MgZn4Te3Se2 (space group P1) was studied in DFT (LDA) (remark: doubtful: it includes the strain energy of another functional's geometry), where its energy of mixing from MgZn4Se5 and MgZn4Te5 in the I-4 structure equals 19.87 meV/atom.